Q: What does LAK on r2SCAN geometries give for an O atom (bonded to 2 Ga and 1 Zn; 3.00 Å from the defect) at an O vacancy (charge +2; the missing O was bonded to 1 In, 1 Ga and 1 Zn; nearest metals Zn at 2.1 Å, In at 2.5 Å, Ga at 3.0 Å, Ga at 3.1 Å and Ga at 3.5 Å) in non-crystalline InGaZnO4 formed by cooling at 270 kelvin per picosecond (remark: such values missed their lab check; a learned potential made the glass; the sign means little, as η is near 1)?
A: The quadrupole coupling C_Q of ¹⁷O is -4.36 MHz.